Computed values

formula & system & functional & remark & distance from the niobium centre to a ligand sulfur atom [Å] & angle S-Nb-S [°] \\
\hline
gaseous Nb(SH)2⁻ & quintet, anion of: bis(sulfanyl)niobium & ωB97X-D3(BJ) & a ground state's spin is unsure & 2.460 & 145 \\